crystal  space group  system  method  remark  result
Al2Ga2S5Se  C2  -  GGA-PBEsol  -  hole effective mass (harmonic mean over directions) 0.610 m_e; G_H 41.26 GPa; isotropic Young's modulus in the Voigt–Reuss–Hill (VRH) scheme 107.9 GPa; Voigt-Reuss-Hill Poisson ratio ν_VRH 0.308; polycrystalline longitudinal sound velocity 6.113 km s⁻¹
MnP-type vanadium monosulfide  -  -  MS0  -  density of states within about 0.2 eV of the Fermi energy 0.808 states/eV per atom
trigonal SnSeTe  P-3m1, #164  +1.5% biaxial strain in the (0001) plane  v2-sregTM  doubtful  density of states within about 0.2 eV of the Fermi energy 0.607 states/eV per atom
tetragonal Mg2Pd3Zn  P4/mmm, #123  -  MACE-MPA-0 (machine-learned potential)  doubtful: it relaxed to a cell whose proportions differ from the given one's by over 8%  bulk modulus B_0 98 GPa